crystal, symmetry, system, functional, remark, result
SnZrHfS6, -, "point defect Bi_Sn in a sheet, 1 in 4", DFT (r2SCAN), -, workfunction 6.9 eV
Ni3PtCo, No. 160, "(11-20) slab, 5.1 Å film", DFT (r2SCAN), doubtful: it includes the strain energy of another functional's geometry, surface energy γ 2.1 J m⁻²